Computed values

Hg₃Se₂Te (Imm2) by PET-MAD-S 1.6 (machine-learned potential) → shear modulus (Hill average) 11.83 GPa, Young's modulus (Hill average) 32.51 GPa, Poisson's ratio (Hill average) 0.374, longitudinal speed of sound in a polycrystal 2.750 km/s, transverse speed of sound in a polycrystal 1.235 km/s, elastic Debye temperature 131.1 K
CaInGa2 (Cmcm) by SevenNet-0 (machine-learned potential) → shear modulus (Hill average) 7.32 GPa, Young's modulus (Hill average) 20.71 GPa, Poisson's ratio (Hill average) 0.414, longitudinal speed of sound in a polycrystal 3.070 km/s, transverse speed of sound in a polycrystal 1.173 km/s, elastic Debye temperature 139.4 K
Sn₆SiO₈ (F-43m) by MACE-MPA-0 (machine-learned potential) → shear modulus (Hill average) 11.03 GPa, Young's modulus (Hill average) 28.86 GPa, elastic constant C11 32.34 GPa, elastic constant C12 21.58 GPa, elastic constant C44 17.76 GPa, Poisson's ratio (Hill average) 0.309
VRh (Pm-3m) by HSE06 (remark: doubtful: the cell is unstable against strain in DFT) → shear modulus (Hill average) 85.80 GPa, Young's modulus (Hill average) 222.8 GPa, elastic constant C11 296.8 GPa, elastic constant C12 128.1 GPa, elastic constant C44 86.77 GPa, Poisson's ratio (Hill average) 0.298